DFT results

| Compound | System | Theory | Remark | Interatomic distance between Mn and the closest of the carbon atoms neighboring it or its unrelaxed position [Å] | Mn–C bond-stretching force constant (closest C atom among the neighbours of Mn and of its original site) [eV/Å²] | Interatomic distance from Mn to each of its 2nd to 3rd nearest C among the neighbours of Mn and of its original site [Å] | k_stretch(Mn–C) for the 2nd–3rd nearest C neighbouring Mn or its starting site [eV/Å²] | Interatomic distance from Mn to each of its 3 nearest Si among the neighbours of Mn and of its original site [Å] | Spring constant for stretching between manganese and each of the 3 closest silicon atoms adjacent to it or to its initial position [eV/Å²] |
|---|---|---|---|---|---|---|---|---|---|
| 4H-SiC | Mn on C's site, 4H polytype, quasi-cubic (k) C site, charge +2, 3 unpaired electrons, Mn relaxed off the site, like an interstitial beside a vacancy | DFT (PBEsol) | from a small supercell, whose images affect the defect strongly | 2.04 | 7.7 | 2.04 | 7.2 | 2.21 | 11.3 |